Simulation summary

Ba4CaSe5 [R-3m], +1.12% [0001]/[1-100] shear strain by DFT (PBEsol) → energy relative to the unstrained structure 0.430 meV/atom, τ_shear 0.374 GPa
Y2PdAg [Amm2] by PET-OMat-S (machine-learned potential) (remark: without LO-TO splitting) → ω_max(Γ) 170 cm^-1
LaYSc2Sb2 [Imma] by DFT (PBEsol) → cell volume per atom 26.2 Å^3/atom
TaNbCo [Fmmm] by SevenNet-l3i5 (machine-learned potential) (remark: without LO-TO splitting) → ω_max(Γ) 253 cm^-1
Sr2Ru [Fm-3m] by DFT (PBEsol) → cell volume per atom 30.0 Å^3/atom
FeCN2 [R-3m] by PET-OMat-S (machine-learned potential) → Hill-averaged shear modulus G_H 40.62 GPa, modulus of elasticity (Hill average) 106.8 GPa, elastic modulus C11 117.0 GPa, elastic modulus C12 34.80 GPa, elastic modulus C13 100.4 GPa, elastic modulus C33 363.3 GPa
SrMg4Ge3 [P4/mmm] by r2SCAN meta-GGA → density of states within about 0.2 eV of the Fermi energy 0.114 states/eV per atom, Hill-averaged shear modulus G_H 42.83 GPa, modulus of elasticity (Hill average) 101.6 GPa, elastic modulus C11 117.3 GPa, elastic modulus C12 16.79 GPa, elastic modulus C13 26.88 GPa
HfZrO4 [P21/m] by DFT (PBEsol) → lowest zone-centre optic mode frequency (negative when imaginary) 20.26 cm^-1